With LDA, we obtain for a sheet of YInTe2Cl2 (space group Pc) (1 layer) (remark: doubtful) a CBM depth below vacuum of 4.17 eV. With PBE, we obtain for a (100)-oriented surface of hafnium titanate (HfTiO4) (space group P-42_1m) (9.5 Å film) a CBM depth below vacuum of 4.52 eV. With LDA, we obtain for a sheet of Sb2Se3 (space group Pnma) (2 layers) a CBM depth below vacuum of 4.49 eV. When Sb2Se3 (Pnma) is measured, the electron affinity is 4.15 eV. Calculations on the (010) surface of Ag3In2BiO6 (space group C2/m) (15.3 Å film) with PBEsol yield a CBM depth below vacuum of 3.56 eV. Calculations on a sheet of BiSbSeTe2 (space group C2/m) (2 layers) with PBE0@PBE yield a CBM depth below vacuum of 4.11 eV. With PW91, we obtain for a (11-20)-oriented surface of calcium hydride chloride (CaHCl) (space group P6_3/mmc) (3.8 Å film) a CBM depth below vacuum of 2.35 eV. Calculations on a sheet of Hf2TiS3Se3 (space group Cm) (1 layer) with HSEsol yield a CBM depth below vacuum of 5.19 eV. With HSE06@PBE, we obtain for the (110) surface of chalcopyrite AgGaS2 (space group I-42d) (6.1 Å film) a CBM depth below vacuum of 3.87 eV.